DFT results

Crystal, Space group, System, Functional, Result
(100)-oriented TbFe4Al8 surface, "I4/mmm, tetragonal", -, RPBE, RPBE-calculated hydrogen adsorption energy ΔE_H* -0.56 eV; RPBE-calculated nitrogen adsorption energy ΔE_N* -1.31 eV; ΔE_H* − ΔE_N* (RPBE) 0.75 eV
Li2O, Fm-3m, "neutral Li vacancy, Li-rich", DFT-r2SCAN, ΔEf 3.86 eV
(021)-oriented Ca2Au3Ga5 surface, "Ibam, orthorhombic", -, DFT-r2SCAN, surface energy per unit area 0.94 J/m2
Ti7MoN8, "Fm-3m, cubic", -, DFT-r2SCAN, bulk modulus B 305 GPa
(42-1)-oriented Ba2Zr3S8 surface, "C2/m, monoclinic", -, DFT-r2SCAN, surface energy per unit area 0.46 J/m2
(102)-oriented Ir2ZnAl surface, "P4/mmm, tetragonal", -, DFT-r2SCAN, surface energy per unit area 2.34 J/m2
U2Pt2Cd, P4/mbm, -, DFT-r2SCAN, mean atomic volume 22.6 Å³ per atom
NaV4O8, I4/m, -, DFT-r2SCAN, maximum magnetic moment on an individual atom 0.97 Bohr magnetons; spontaneous magnetization 0.42 T; magnitude of the spin polarization at the Fermi level 100 %; energy of the lowest non-ferromagnetic order relative to the ferromagnetic state 15 meV per magnetic atom
(10-10)-oriented MgZn2-type ScRu2 surface, -, -, r2SCAN+rVV10, surface energy per unit area 2.63 J/m2
(110)-oriented GdZn surface, "Pm-3m, cubic", -, DFT-r2SCAN, surface energy per unit area 1.06 J/m2
Al32C, "Pm-3m, cubic", no spin, DFT-r2SCAN, mean atomic volume 15.6 Å³ per atom
BiTe, P-3m1, -, DFT (LDA), bulk modulus B 44 GPa
BaNb2O6 (barium metaniobate), "Pmma, orthorhombic", -, DFT-HSE06, HSE06 minimum same-k energy spacing from the lowest conduction band to the next near the conduction band minimum (up to 5 eV) 0.00 eV
Ag3SbS4, "Pmn21, orthorhombic", -, DFT-HSE06, formation energy from the elements -0.20 eV per atom
(10-10)-oriented wadeite-type K2TiSi3O9 surface, -, -, band alignment in G0W0 (on r2SCAN's bands), "G0W0 ionization potential 8.39 eV; E_vac − E_CBM (G0W0, most stable face) 1.92 eV"
NaTl(SO4)2, C2/m, -, r2SCAN+rVV10, density ρ 4.43 g/cm3; E_compound − E_competing phases -15 meV atom⁻¹; cohesive energy 4.22 eV per atom